Simulation summary

PBEsol run on B substituting for Si at the (111) twin boundary in MnP-type NiSi, 0.88 solute atoms per nm² (remark: not checked against measurements) finished: segregation energy from the same sort of site in bulk NiSi (negative if bound) at the most stable site = -0.56 eV